Computed values

| formula | symmetry | system | theory | remark | computed band gap [eV] | expt. |
|---|---|---|---|---|---|---|
| tetragonal ordered SnS<sub>0.25</sub>Se<sub>0.5</sub>Te<sub>0.25</sub> | P4mm, No. 99 | fixed Pb<sub>4</sub>SSe<sub>2</sub>Te cell | mTASK | doubtful: a control may not isolate what it is meant to, or may not be quite as described | 0.30 | - |
| monoclinic ordered Sn<sub>0.5</sub>Ge<sub>0.5</sub>S<sub>0.5</sub>Se<sub>0.5</sub> | Pm, No. 6 | +2.25% shear, axes [100] and [001] | evGW@r²SCAN | - | 0.62 | - |
| rhombohedral Al<sub>6</sub>PAs<sub>5</sub> | R3, No. 146 | - | PBE0 | - | 3.13 | - |
| WMn2Ge | P4/mmm | - | HSE06 | - | 0.00 | - |
| cubic MoSrS<sub>3</sub> | Pm-3m, No. 221 | under 3 GPa | HSE03 | - | 0.00 | - |
| In2TaNbO8 | P2 | -1.2% biaxial strain in the (010) plane | HSE06@PBE | - | 5.34 | - |
| orthorhombic PtCoRhTa | Pmmm, No. 47 | -1% strain applied along the [001] axis | GGA-PBEsol | - | 0.00 | - |
| chalcopyrite-type CuPN<sub>2</sub> | - | - | LDA (VWN) | - | 1.87 | - |
| tetragonal FeWTa<sub>2</sub> | P4/mmm, No. 123 | ferromagnetic | WC | - | 0.00 | - |
| Ru6Co | R-3m | at 1.5 GPa | HSE06 | - | 0.00 | - |
| triclinic HgAgKS<sub>2</sub> | P-1, No. 2 | - | HSE06 | - | 1.31 | - |
| NpN | Fm-3m | - | MS-PBEl | - | 0.00 | band gap 0 eV (NaCl type, metallic, no gap) |